Simulation summary

## monoclinic C1 Hf6 Zr2 (C2/m), non-spin-polarized
r2SCAN results
ΔE_f: -0.22 eV/atom